First-principles data

otherwise H-covered Si(110), reaction CH3* + H* → CH4(g) (recombinative desorption) at two top atoms that face each other across a trough (Si-CH3 and Si-H), 1.25 nm² cell by r²SCAN+rVV10 (remark: not checked against measurements) => overall reaction energy, products separated 1.96 eV, surface reaction energy excluding product desorption 1.86 eV, energy needed to release the adsorbed product into the gas phase 0.10 eV
hydroxylated wurtzite ZnO(0001) (5.6 bridging OH/nm²), In atom (bonded to 2 O of the surface) of the adsorbed product of the step O-H* + InCp → O-In* + CpH, areal coverage of 0.92 per square nanometer by PBEsol ΔSCF on r²SCAN+rVV10 geometries (remark: not checked against measurements; the slab has an unscreened polarization field; the product may have lower forms) => core-level In 3d5/2 binding-energy shift (relative to In bonded to 5 C in gaseous InCp) -2.87 eV
BP (F-43m) with Cd replacing 1.56% of the B atoms (6.7×10²⁰ cm⁻³), periodically repeated neutral dopants, lattice constants fixed at the undoped r2SCAN values, no SOC by TASK on r²SCAN geometries (remark: not checked against measurements; its carriers are neither clearly free nor bound; the valence band edge is ill-defined) => change in energy with doping of the lowest level arising from valence band edge splitting -0.430 eV, spectral weight in the lowest-energy level arising from valence band edge splitting 41 %, doping shift ΔE_v of the second-lowest-energy component of the split VB edge 0.379 eV, spectral weight in the next-to-lowest level arising from valence band edge splitting 55 %
antiferrodistortive strontium titanate, molybdenum substitutional on titanium (Mo(Ti)), charge +1, spin 1/2, about C1 symmetry, nucleus: O with 1 Ti at 1.93 Å, 1 Mo at 2.00 Å and 2 Sr at 2.70 to 2.76 Å, 2.0 Å from the atom with the most spin by r²SCAN on HSE06 geometries (remark: some of the distortion may be the host's own; in a test radical the isotropic part was over 25% off the all-electron value) => a_iso(¹⁷O) -2.13 MHz, A_dip(¹⁷O) (A∥ = A_iso + 2A_dip) -4.61 MHz
a-InGaO (In:Ga = 1:5), O atom (bonded to 1 In and 2 Ga at 1.82 to 2.38 Å), defect-free, melt-quenched sample 4 by r²SCAN with semicore states (remark: such values missed their lab check; a learned potential made the glass) => ¹⁷O quadrupole coupling constant (C_Q) -4.77 MHz
H⁺ release from [Ti(C6H7O7)(OH)(H2O)3]²⁺ yielding [Ti(C6H6O7)(OH)(H2O)2]⁺ + H2O in water, ligand, in any protonation state: citrate by ωB97M-V/C-PCM//B3LYP-D4 with no outer waters and a literature proton hydration energy (remark: the same calculation in ωB97M-V/SMD missed its lab check) => acid ionization constant (pK_a) at 25 °C -14.0
zinc-blende ZnS (F-43m), Pb on Zn's site, net spin 1 μB at charge +1 and 0 μB at charge 0 by DD-r²SCAN => (+1/0) defect level above the top of the valence band 1.36 eV, (+1/0) defect level below the bottom of the conduction band 2.58 eV
wurtzite aluminum nitride, zirconium–boron complex (Zr(Al)–B(Al)), charge +1, atom: B with 4 N at 1.63 to 1.70 Å, part of the defect by HSE06 ΔSCF on r²SCAN geometries (remark: such values missed their lab check, which had only other elements) => B 1s XPS chemical shift vs. B on the Al site (q = 0) 0.48 eV
HCHO* dissociation to HCO* and H* on the PhEt-covered Ru(0001) surface (1.3 PhEt/nm²), 1.59 nm² cell, PhEt: ethylbenzene by harmonic transition-state theory on rev-vdW-DF2 (remark: this method missed its lab check on clean surfaces' barriers) => decadic logarithm of the forward rate coefficient in s⁻¹ at 200 °C 11.7, decadic logarithm of the forward rate coefficient in s⁻¹ at 300 °C 12.0, decadic logarithm of the forward rate coefficient in s⁻¹ at 400 °C 12.1
3C-gallium phosphide, tin substitutional on phosphorus (Sn(P)), charge +1, spin 1, about C3v symmetry, nucleus: Sn with 4 Ga at 2.53 to 2.65 Å, part of the defect and with the most spin by PBEsol on HSE06 geometries (remark: the ground state is unsure) => spin-up minus spin-down electron count in the atom's Voronoi cell 0.420 electrons
interstitial oxygen near the interfaces of SiO2 on the polar basal faces of 4H-SiC, 5.0 Å into the amorphous SiO2 from interface 2, the C face, (000-1), of 4H-SiC against SiO2, bonded to 2 Si at charge 0, bonded to 2 Si at charge -2 by hybrid DFT (HSE06) (remark: one site in one model) => net magnetic moment (spin only) in charge state 0 0.00 μ_B, shortest bond length of the O atom, to Si, charge state 0 1.600 angstrom, intrinsic atomic orbital (IAO) partial charge of O in charge state 0 -0.92 e
tantalum (#136), helium diffusing interstitially, at the highest-energy transition state for diffusion along [001], He coordinated by 5 Ta by DFT (r2SCAN) => net Bader charge of helium -0.21 e, He Bader volume 4.0 Å3